Calculated properties

Cd2AlBiO6 (R3), neutral Bi vacancy, 40-atom supercell by evGW0@r2SCAN (remark: doubtful) -> computed max. energy gap near EF 1.007 eV, computed energy gap between occupied and unoccupied states 1.007 eV
1T-chromium ditelluride, sheet, 2 layers thick by LDA -> DOS within ~0.2 eV of EF 0.679 states/eV per atom, spin polarization ratio near the Fermi energy 54.63 %, largest on-site spin moment 2.446 Bohr magnetons
Ba2Ga3Si (P-6m2), (11-20) surface, 6.5 Å film by SevenNet-l3i5 (machine-learned potential) -> γ_surf 0.51 J/m^2
K2NaI3 (100) surface (Immm), 9.5 Å thin film by SCAN+rVV10 -> electron affinity (EA) 1.77 eV
Y3ScRu6Ni2 (R3m) by MACE-MPA-0 (machine-learned potential) -> Voigt–Reuss–Hill shear modulus 46.01 GPa, aggregate Young's modulus Y (VRH) 125.1 GPa, maximum zone-centre phonon frequency ω_max of the modelled cell 257.4 cm⁻¹, alloy formation enthalpy from the R-3m parent compounds Sc2Ru3Ni and Y2Ru3Ni 4.798 meV/atom, Poisson's ratio (Hill) 0.360, polycrystalline longitudinal elastic wave velocity vl 5.008 km/s
ZrTi3N (Pm-3m) by HSE06 -> DOS within ~0.4 eV of EF 0.737 states/eV per atom
Au5Cu3 (110) surface (P4/mmm), 4.0 Å thin film by PBEsol -> work function φ 5.23 eV
KLi2SbSe4 (I-42m) by PBEsol -> electron effective mass 0.48 m_0
Na2ZnGeO4 (Pc), S substituting for O (site 1 of 4), 1 in 16 by HSE06 -> computed max. energy gap near EF 3.942 eV, computed energy gap between occupied and unoccupied states 3.942 eV
RuPt12Pd3 (P4/mmm) by MS0 -> DOS within ~0.4 eV of EF 1.429 states/eV per atom
CoNi5S8 (I-4m2), neutral Ni vacancy (4-fold site), 28-atom supercell by PBEsol+DMFT -> max. long-lived d moment (PM state) 0.296 Bohr magnetons, largest instantaneous d-electron local moment 1.556 Bohr magnetons
Ag4SnBi (F-43m) by r2SCAN+SOC -> DOS within ~0.4 eV of EF 0.340 states/eV per atom
In2Ga2AlAs3Sb2 (Cm) by MACE-MPA-0+D3(BJ) (machine-learned potential) -> mean atomic volume 27.2 Å³ per atom
Hf3ZnO (Cmcm) by r2SCAN -> ΔHf -1.23 eV per atom
PtSi2 (110) surface (Pnnm), 12.3 Å thin film by HSE12+SOC -> work function φ 4.67 eV
PdWP2 (P63/mmc) by r2SCAN -> lattice parameter a 3.415 Å, lattice parameter c 11.98 Å, ρ 9.672 g cm⁻³, mean nearest-neighbor separation 2.464 Å, minimum distance between any two atoms 2.453 Å